Calculated properties

GGA-PBE predicts that ZrMoCS (P-6m2, #187) has a D_calc of 6.775 g cm⁻³, an average nearest-neighbor distance of 2.319 Å, a lattice constant a of 3.346 Å, a cell parameter along the c axis of 11.69 Å and an average distance from the Zr site to its 3 nearest neighbors of 2.298 Å. GGA-PBEsol predicts that CdSiCO (P3m1, #156) has a D_calc of 5.044 g cm⁻³, an average nearest-neighbor distance of 1.925 Å, a lattice constant a of 3.345 Å, a cell parameter along the c axis of 5.726 Å and an average distance from the O site to its 3 nearest neighbors of 2.021 Å. GGA-PBEsol gives TaVSe5 (Pm, #6) a D_calc of 5.433 g cm⁻³, an average nearest-neighbor distance of 2.392 Å, a lattice constant a of 6.798 Å, a b-axis length of 3.871 Å, a cell parameter along the c axis of 7.605 Å and a lattice parameter β (conventional cell) of 106.8 degrees. rev-vdW-DF2 gives CaSSe4 (Pmn21, #31) a D_calc of 3.233 g cm⁻³, an average nearest-neighbor distance of 2.437 Å, a lattice constant a of 8.061 Å, a b-axis length of 6.893 Å, a cell parameter along the c axis of 7.174 Å and an average distance from the Ca site to its 5 nearest neighbors of 2.962 Å.